Simulation summary

isolated Cu atom dissolved in a-SiOₓ of composition x = 1.75, charge state +2, EF at midgap, averaged over the lowest-energy site of each cell by DD-PBE0 on r2SCAN geometries (remark: not checked against measurements; the glass is a bond-switching model; charge or spin leaves the guest in some cells) -> dissolution energy with respect to a free Cu atom 2.57 eV
tetragonal moly disilicide [I4/mmm], Sn replacing Mo, chemical potentials bounded by the elemental phases or spontaneous vacancy formation, competing compounds not considered by optB86b-vdW on r2SCAN geometries (remark: not checked against measurements; may not be converged with the cell's size) -> E_sol(Sn), Mo-rich, μ_Sn = E_bulk(Sn) 5.87 eV, E_sol(Sn), Si-rich, μ_Sn = E_bulk(Sn) 4.49 eV